First-principles data

a-InGaZnO₄ at a low density of 5.53 g/cm³, O atom (bonded to 1 In, 1 Ga and 1 Zn; to 1 Ga and 2 Zn without the defect; 3.98 Å from the defect) at interstitial H (charge +1; as a hydroxyl; nearest metals In at 2.6 Å, In at 2.6 Å, In at 2.7 Å, Ga at 2.8 Å and Ga at 2.8 Å) by r²SCAN (remark: not checked against measurements; a learned potential made the glass; includes a lasting rearrangement of the glass; without the cell's charged background, about 0.2 eV higher per unit of positive charge; with the core hole its sign may differ) → initial-state O 1s binding-energy shift (relative to its element's mean in the defect-free film) 0.39 eV, initial-state O 1s binding-energy shift (relative to the same atom without the defect) 0.30 eV